Computed values

compound, case, theory, remark, log10(R_Ru(0001)/R_Ta2O5) for uptake at 150 °C, log10(R_Ru(0001)/R_Ta2O5) for uptake at 250 °C
clean Ru(0001) surface versus an a-Ta2O5 surface with 4.7 OH groups per nm², "initial uptake of bis(ethylcyclopentadienyl)ruthenium after the inhibitor butylphosphonic acid (100 Pa; a full layer wherever it stays), at 10 Pa precursor", transition-state theory on rev-vdW-DF2//r²SCAN+rVV10 (no better than guessing on published processes), "this method missed its lab check on sticking probabilities; first steps on ideal surfaces, not a film's selectivity; one patch of a glass that a learned potential made; the slab has a lower form; this approach missed its lab check on selectivity; uptake on Ru(0001) may be too low; uptake on Ta2O5 may be too low", -14.0, -11.2